First-principles data

[r2SCAN meta-GGA] orthorhombic Ti4Ru3Pd (space group Pmmm, no. 47): states at the Fermi level per eV per atom of its element (Ti 3d) = 0.95, states at the Fermi level per eV per atom of its element (Ru 4d) = 0.32, states at the Fermi level per eV per atom of its element (Pd 4d) = 0.73
[r2SCAN meta-GGA] cubic La2MgIn (space group Fm-3m, no. 225): states at the Fermi level per eV per atom of its element (La 5d) = 1.32, states at the Fermi level per eV per atom of its element (La 4f) = 0.092, states at the Fermi level per eV per atom of its element (In 5s) = 0.032, states at the Fermi level per eV per atom of its element (In 5p) = 0.18
[r2SCAN meta-GGA] La12GeSi5 (space group Immm): states at the Fermi level per eV per atom of its element (La 5d) = 0.87, states at the Fermi level per eV per atom of its element (La 4f) = 0.079, states at the Fermi level per eV per atom of its element (Ge 4s) = 0.012, states at the Fermi level per eV per atom of its element (Ge 4p) = 0.094, states at the Fermi level per eV per atom of its element (Si 3p) = 0.14
[r2SCAN meta-GGA] tetragonal CaMgIn5 (space group P4/mmm, no. 123): states at the Fermi level per eV per atom of its element (Ca 3d) = 0.30, states at the Fermi level per eV per atom of its element (In 5s) = 0.10, states at the Fermi level per eV per atom of its element (In 5p) = 0.33
[r2SCAN meta-GGA] cubic Sr3Rh4Sb4 (space group I-43m, no. 217): states at the Fermi level per eV per atom of its element (Sr 4d) = 0.25, states at the Fermi level per eV per atom of its element (Rh 4d) = 0.65, states at the Fermi level per eV per atom of its element (Sb 5s) = 0.026, states at the Fermi level per eV per atom of its element (Sb 5p) = 0.36
[r2SCAN meta-GGA] ScAuSi (space group P21/m): states at the Fermi level per eV per atom of its element (Sc 3d) = 0.27, states at the Fermi level per eV per atom of its element (Au 5d) = 0.039, states at the Fermi level per eV per atom of its element (Si 3p) = 0.085
[r²SCAN+rVV10] rhombohedral Sb16Te3 (space group R-3m, no. 166): states at the Fermi level per eV per atom of its element (Sb 5s) = 0.006, states at the Fermi level per eV per atom of its element (Sb 5p) = 0.041, states at the Fermi level per eV per atom of its element (Te 5s) = 0.008, states at the Fermi level per eV per atom of its element (Te 5p) = 0.038
[r2SCAN meta-GGA] orthorhombic CaPd2As (space group Pnma, no. 62): states at the Fermi level per eV per atom of its element (Ca 3d) = 0.19, states at the Fermi level per eV per atom of its element (Pd 4d) = 0.31, states at the Fermi level per eV per atom of its element (As 4s) = 0.035, states at the Fermi level per eV per atom of its element (As 4p) = 0.54
[r2SCAN meta-GGA] monoclinic Ba2Pd6GeTe (space group C2/m, no. 12): states at the Fermi level per eV per atom of its element (Ba 5d) = 0.25, states at the Fermi level per eV per atom of its element (Pd 4d) = 0.20, states at the Fermi level per eV per atom of its element (Ge 4s) = 0.029, states at the Fermi level per eV per atom of its element (Ge 4p) = 0.60, states at the Fermi level per eV per atom of its element (Te 5s) = 0.036, states at the Fermi level per eV per atom of its element (Te 5p) = 0.21
[r2SCAN meta-GGA] monoclinic Y2PdPt (space group P2_1/m, no. 11): states at the Fermi level per eV per atom of its element (Y 4d) = 0.82, states at the Fermi level per eV per atom of its element (Pd 4d) = 0.10, states at the Fermi level per eV per atom of its element (Pt 5d) = 0.13
[r2SCAN meta-GGA] Sc6PdAg5 (space group Cmmm): states at the Fermi level per eV per atom of its element (Sc 3d) = 0.87, states at the Fermi level per eV per atom of its element (Pd 4d) = 0.16, states at the Fermi level per eV per atom of its element (Ag 4d) = 0.067
[r2SCAN meta-GGA] tetragonal Y2FeRuSi2 (space group P-4m2, no. 115): states at the Fermi level per eV per atom of its element (Y 4d) = 0.58, states at the Fermi level per eV per atom of its element (Fe 3d) = 0.53, states at the Fermi level per eV per atom of its element (Ru 4d) = 0.46, states at the Fermi level per eV per atom of its element (Si 3p) = 0.17
[r2SCAN meta-GGA] orthorhombic Y2ZrRu3 (space group Cmmm, no. 65): states at the Fermi level per eV per atom of its element (Y 4d) = 0.35, states at the Fermi level per eV per atom of its element (Zr 4d) = 0.40, states at the Fermi level per eV per atom of its element (Ru 4d) = 0.39
[r2SCAN meta-GGA] orthorhombic Mg5Au6Zn (space group Immm, no. 71): states at the Fermi level per eV per atom of its element (Au 5d) = 0.044, states at the Fermi level per eV per atom of its element (Zn 3d) = 0.005
[r2SCAN meta-GGA] PuWB4 (space group Pbam): states at the Fermi level per eV per atom of its element (Pu 6d) = 0.098, states at the Fermi level per eV per atom of its element (Pu 5f) = 1.82, states at the Fermi level per eV per atom of its element (W 5d) = 0.21, states at the Fermi level per eV per atom of its element (B 2p) = 0.046
[r2SCAN meta-GGA] BaPd4Ge (space group C2/m): states at the Fermi level per eV per atom of its element (Ba 5d) = 0.34, states at the Fermi level per eV per atom of its element (Pd 4d) = 0.32, states at the Fermi level per eV per atom of its element (Ge 4s) = 0.11, states at the Fermi level per eV per atom of its element (Ge 4p) = 0.58
[r²SCAN+rVV10] Ba4AuSe3 (space group Pmmm): states at the Fermi level per eV per atom of its element (Ba 5d) = 0.72, states at the Fermi level per eV per atom of its element (Au 5d) = 0.027, states at the Fermi level per eV per atom of its element (Se 4p) = 0.056
[r2SCAN meta-GGA] monoclinic Zr2ZnP (space group P2_1/m, no. 11): states at the Fermi level per eV per atom of its element (Zr 4d) = 0.76, states at the Fermi level per eV per atom of its element (Zn 3d) = 0.022, states at the Fermi level per eV per atom of its element (P 3p) = 0.050
[r2SCAN meta-GGA] Ca2MgBiN (space group P4/mmm): states at the Fermi level per eV per atom of its element (Ca 3d) = 0.006, states at the Fermi level per eV per atom of its element (Bi 6s) = 0.002, states at the Fermi level per eV per atom of its element (Bi 6p) = 0.039, states at the Fermi level per eV per atom of its element (N 2p) = 0.006
[r2SCAN meta-GGA] orthorhombic Ti5Ir6Zn (space group Immm, no. 71): states at the Fermi level per eV per atom of its element (Ti 3d) = 1.11, states at the Fermi level per eV per atom of its element (Ir 5d) = 0.33, states at the Fermi level per eV per atom of its element (Zn 3d) = 0.010
[r2SCAN meta-GGA] Y3ZrIr8 (space group R3m): states at the Fermi level per eV per atom of its element (Y 4d) = 0.33, states at the Fermi level per eV per atom of its element (Zr 4d) = 0.53, states at the Fermi level per eV per atom of its element (Ir 5d) = 0.43
[r2SCAN meta-GGA] hexagonal Ca3ZnAl3Si2 (space group P-62m, no. 189): states at the Fermi level per eV per atom of its element (Ca 3d) = 0.30, states at the Fermi level per eV per atom of its element (Zn 3d) = 0.023, states at the Fermi level per eV per atom of its element (Al 3p) = 0.31, states at the Fermi level per eV per atom of its element (Si 3p) = 0.22
[r2SCAN meta-GGA] hexagonal YbZnIn (space group P6_3/mmc, no. 194): states at the Fermi level per eV per atom of its element (Yb 5d) = 0.50, states at the Fermi level per eV per atom of its element (Yb 4f) = 0.95, states at the Fermi level per eV per atom of its element (Zn 3d) = 0.011, states at the Fermi level per eV per atom of its element (In 5s) = 0.015, states at the Fermi level per eV per atom of its element (In 5p) = 0.44
[r2SCAN meta-GGA] monoclinic CaMg2Au8 (space group C2/m, no. 12): states at the Fermi level per eV per atom of its element (Ca 3d) = 0.29, states at the Fermi level per eV per atom of its element (Au 5d) = 0.049